hexagonal BaBeO4Si in #173 was studied in r²SCAN, where its mass density equals 4.36 g/cc, its decomposition energy (negative if stable) equals -15 meV per atom and its cohesion energy equals 6.31 eV atom⁻¹. monoclinic BSe3Tl in #9 was studied in r2SCAN+rVV10, where its compression modulus equals 27 GPa. orthorhombic Cu2Li3Mn in #59 was studied in r²SCAN, where its volume equals 15 Å³/atom. monoclinic BCs3LiS4 in #12 was studied in r²SCAN, where its volume equals 34 Å³/atom. orthorhombic Bi2SSe2 in #36 was studied in the learned potential PET-MAD, at its own relaxed structure and not DFT's, where its MLIP-relaxed volume equals 32.00 Å³/atom, its formation energy of the structure optimised solely with a machine-learnt potential equals -0.329 eV atom⁻¹ and its energy above the convex hull after relaxation with a machine-learned potential alone equals 106 meV per atom. delafossite LaCuO2 in R-3m was studied in r2SCAN+rVV10, where its mass density equals 5.43 g/cc, its decomposition energy (negative if stable) equals 56 meV per atom and its cohesion energy equals 6.02 eV atom⁻¹. Within r2SCAN+rVV10, TeI2 in Pnma is found to have a mass density of 5.02 g/cc, a cohesion energy of 1.72 eV atom⁻¹ and a DOS(EF) of 0.462 per eV per atom. Within r²SCAN, orthorhombic Bi2Pd3 in #59 is found to have a formation energy per atom of -0.2 eV atom⁻¹.